First-principles data

Task: estimate the MACE-MPA-0 (machine-learned potential) result for rhombohedral RbLi6BiO6 (R-3m, rhombohedral).
Answer: lowest zone-centre optic mode frequency (negative when imaginary) 80.07 1/cm

Task: estimate the PET-OMAD-S (machine-learned potential) result for GeSb2Se4 (I-4m2).
Answer: lowest zone-centre optic mode frequency (negative when imaginary) -108.4 1/cm

Task: estimate the SevenNet-0 (machine-learned potential) result for α-cobalt metal (P6$_{3}$/mmc) (ε$_{biax}$ = +2.4% in the (0001) plane).
Answer: lowest zone-centre optic mode frequency (negative when imaginary) 130.5 1/cm

Task: estimate the GGA-PBEsol result for ScCu$_{2}$GaO$_{4}$ (C2/m).
Answer: lowest zone-centre optic mode frequency (negative when imaginary) 75.62 1/cm, average ε$_{∞}$ 6.100 and mean long-wavelength refractive index 2.470

Q: What does r²SCAN give for scandium(III) oxide (R$\bar{3}$c) (-2% [1$\bar{1}$00] uniaxial strain)?
A: The lowest zone-centre optic mode frequency (negative when imaginary) is 208.4 1/cm.

Q: What does GGA-PBE give for LaB$_{2}$ (I4/mmm)?
A: The lowest zone-centre optic mode frequency (negative when imaginary) is 138.0 1/cm.

Q: What does GGA-PBE give for a free-standing 2D crystal of niobium(IV) selenide?
A: The lowest zone-centre optic mode frequency (negative when imaginary) is 124.5 1/cm.

Q: What does GGA-PBEsol give for W$_{2}$MoSi$_{6}$ (C222) ((001)-plane biaxial strain: +1%, cell clamped out of plane)?
A: The lowest zone-centre optic mode frequency (negative when imaginary) is 153.7 1/cm.